C3BrN (P2_1/m); rev-vdW-DF2; heat of formation: 0.68 eV/atom
cubic CsFeO2; PBEsol+DMFT (remark: not the ground state); calculated band gap Eg: 3.32 eV
beta-NiMn, uniaxial [001] strain of -2%; PBEsol+SOC; density of electronic states g(E) within roughly 0.2 eV on either side of the Fermi level: 0.737 states/eV per atom; highest spin moment of any atom: 3.418 μB; maximum absolute m_orb over all atomic sites: 0.045 μB
Sr3Ni2O5 (Cmmm); SevenNet-l3i5 (machine-learned potential) (remark: doubtful: it relaxed to a cell whose proportions differ from the given one's by over 8%); volume per atom: 14.5 Å3/atom
Ti6Nb3FeCo2 (Cmmm); DFT-r2SCAN; net magnetization: 0.13 Bohr magnetons per atom
ZrNiGa (P-62m); DFT-r2SCAN; density of electronic states g(E) within roughly 0.2 eV on either side of the Fermi level: 0.359 states/eV per atom
ZnAl4P4S (R3m); DFT (LDA); average electron effective mass: 0.34 mₑ
SrCaTi4O10 (P1), -1% isotropic strain within the (100) plane; rigid-ion Morse (force field); volume per atom: 12.9 Å3/atom
CoAg2Ni6Cu6 (Fmm2), at 4 GPa; DFT-r2SCAN; density of electronic states g(E) within roughly 0.4 eV on either side of the Fermi level: 0.699 states/eV per atom; spin polarisation in the vicinity of the Fermi level: -57.14 %; highest spin moment of any atom: 1.924 μB
SnGe3Se3Te (Pm), +3.38% shear strain between [010] and [100]; LDA (VWN); calculated band gap Eg: 0.41 eV
NaAs3O4I2 (Amm2), at 4 GPa; TASK; average electron effective mass: 0.36 mₑ
BaSrPb2Zn2N4 (Amm2); PET-MAD-S 1.6 (machine-learned potential); heat of formation: -0.15 eV/atom
Al2SeSCl2 (Pm); r2SCAN+D4; photon energy at which the absorption coefficient reaches 10 μm⁻¹: 4.970 eV; power reflection coefficient at 589 nm: 12.10 %; refractive index n (λ = 589 nm): 2.067; Im(ñ) at 589 nm: 0.000; refractive index n (λ = 193 nm): 2.703; Im(ñ) at 193 nm: 1.616
Hf2FeIr3 (Cmmm); AM05 (remark: doubtful: it includes the strain energy of another functional's geometry); heat of formation: -0.68 eV/atom
21H-carborundum; DFT-HSE06; calculated minimum direct band gap: 3.712 eV; vs measured: SiC (cubic, F-43m): smallest direct gap 6.0 eV (300 K)
K4Cu2PSb (Amm2); DFT-r2SCAN; K0: 23 GPa